DFT results

| crystal | space group | theory | solar absorptance α$_s$ (flat surface) [%] | quasi-static Q$_{LSPR}$ (−ε$_1$/ε$_2$) at 633 nm | reflectivity R(λ = 633 nm) [%] | daylight transmission through a film of thickness 10 nm [%] |
|---|---|---|---|---|---|---|
| Y$_2$TlGe$_2$ | P4/mbm, tetragonal | r2SCAN | 43 | 0.03 | 55 | 22 |